Computed values

## Pd<sub>4</sub>AuB (palladium gold boride) (C2/m), (111) slab
r2SCAN meta-GGA results
specific surface energy: 1.53 J m-2